CaPb3 [Pm-3m] by HSE06 + SOC => undoped Seebeck coefficient (300 K) -13 μV/K, undoped Seebeck coefficient (600 K) -28 μV/K, undoped Seebeck coefficient (900 K) -27 μV/K